Computed values

ThSiSe [I4/mmm]
functional: r2SCAN
mean surface energy of the equilibrium shape: 0.64 J/m²
share of the equilibrium shape on its main form of face: 56 %
flatness of the equilibrium shape: 2.72
elongation of the equilibrium shape: 1
sphericity of the equilibrium shape: 0.78
formation energy of a 5 nm particle: -1.203 eV per atom

NbCoAl [Cmcm]
functional: r2SCAN
bulk modulus: 173 GPa

LiFeVO4 [Cmcm]
functional: r2SCAN+U
density: 3.83 g/cm³
energy above competing phases: 12 meV/atom

CrGe3Te5 [P3m1]
functional: HSE06
computed band gap: 0.00 eV

Ra2ZnTeO6 [Fm-3m]
functional: r2SCAN
density: 8.67 g/cm³
energy above competing phases: -6 meV/atom
cohesive energy: 4.47 eV/atom

Tm2O2Se [P-3m1]
functional: r2SCAN
formation energy: -3.50 eV per atom

Cu3Cd2Ga [P4132], (100) surface
functional: RPBE
remark: on (100), next to Cu and Ga
energy of H2's fragments side by side in RPBE: 0.22 eV

RbF·H2O [Pmma]
functional: r2SCAN
bulk modulus: 25 GPa

alpha-quartz GeO2
functional: r2SCAN+U+rVV10
magnetic moment: 0.00 μB per atom

Sc2Ti2Cu2C3 [P-3m1]
functional: r2SCAN
volume: 12.8 Å³ per atom

CsSc11Te8Se8 [R-3m]
functional: r2SCAN+rVV10
magnetic moment: 0.00 μB per atom

KMoReO7 [Cmc21]
functional: r2SCAN+U+rVV10
bulk modulus: 29 GPa